DFT results

formula  symmetry  system  method  workfunction [eV]
kappa-phase Mo4Hf9Si  -  (10-11) surface plane, Mo-terminated, with Hf beneath  r2SCAN  3.8
Ta4Sr3O12  Im-3  (110) surface plane, terminated by 3 O (out of 4 O), with Sr2Ta2O2 beneath  r2SCAN  3.5
Rh3ZrB  Pm-3m  (111) surface plane, terminated by a half layer of B, with ZrRh3 beneath  r2SCAN  5.0
Zr8C2N3  C2/m  (001) surface, ending in 2 Zr over C2N  r2SCAN  2.9
C15 Fe2Zr  Fd-3m  (100) surface plane, Zr-terminated, with 2 Fe beneath  r2SCAN  3.3
Zn4SrGe3  P4/mmm  (100) surface plane, SrZn2Ge-terminated, with Zn2Ge2 beneath  r2SCAN  3.5
ZnRuCa  Imma  (001) surface plane, Ca-terminated, with 2 Ru beneath  r2SCAN  2.6
Ba2SrB18  P4/mmm  (001) surface, ending in half a plane of Ba over B, 4 B, B and Ba  r2SCAN  2.4